DFT results

G0W0 from r2SCAN run on spinel Rh2CuSe4 finished: excited-electron lifetime at 2 eV from one-shot GW = 4.8 fs, electron IMFP at 2 eV (G0W0) = 1.9 nm, electron IMFP at 5 eV (G0W0) = 2.7 nm, hot-hole lifetime at 2 eV (G0W0) = 3.1 fs, inelastic mean free path (IMFP) of 2 eV holes from G₀W₀ = 0.42 nm